DFT results

Q³ α-cristobalite SiO₂(101) surface (4.9 SiOH nm⁻²), band of the O-H stretch of hydrogen-bonded OH bonded to Hf and Si (one mode per cell) at the reacting site before the step O-HfCl3* + tBuOH → O-HfCl2(OtBu)* + HCl (earlier: HfCl4 binds at O-H and loses Cl as HCl), cell area 1.6 nm²; rev-vdW-DF2; mean bond length ⟨r⟩ of the stretching bonds 0.990 Å
amorphous InGaZnO₄ with 6.9 OH/nm², band of the O-H stretch of hydrogen-bonded OH bonded to Ga and In (the lower in wavenumber of 2 such; one mode per cell) at the reacting site after the step O-H* + WF6 → O-WF5* + HF, cell area 1.2 nm²; r2SCAN+rVV10 (remark: one small patch, and a learned potential made the glass; the product may have lower forms); mean bond length ⟨r⟩ of the stretching bonds 0.988 Å; bond-projected interatomic force constant in Cartesian coordinates 37.6 eV/Å²; H-bond contact distance between H and O 1.75 Å
bare monoclinic HfO2(-111), band of the symmetric N-C stretch of CH3 bonded to N (mixed with the Si-O stretch of O bonded to two Hf and Si; the higher in wavenumber of 2 such; one mode per cell) at the reacting site after the step SiMe2(NMe2)2 → SiMe2(NMe2)* + NMe2*, 1.3 nm² cell; rev-vdW-DF2 (remark: the product may have lower forms); mean bond length ⟨r⟩ of the stretching bonds 1.454 Å
β-Si₃N₄(0001) functionalized with NH₂ at 6.0/nm² and NH at 6.0/nm², band of the N-H stretch of weakly hydrogen-bonded NH bonded to two Si (one mode per cell) at the reacting site after the step N-H* + HfCl4 → N-HfCl3* + HCl, cell area 1.5 nm²; DFT-PBEsol (remark: the product may have lower forms); mean bond length ⟨r⟩ of the stretching bonds 1.026 Å